DFT results

Cu3Au-type HfRh3 / PW91 / density of states within about 0.2 eV of the Fermi level: 0.903 states/eV per atom / mean Fermi velocity: 4.230 10⁵ m/s
ZrNi, thin (001)-oriented layer, around 8 Å in thickness / revPBE+SOC / density of states within about 0.2 eV of the Fermi level: 0.946 states/eV per atom
Au (gold) (Fm-3m, cubic), (111) surface plane, 9.4 Å thick film / DFT (PBE) / density of states within about 0.2 eV of the Fermi level: 0.301 states/eV per atom
HfTa2Ge6 (C222, orthorhombic) / r2SCAN meta-GGA / density of states within about 0.2 eV of the Fermi level: 0.236 states/eV per atom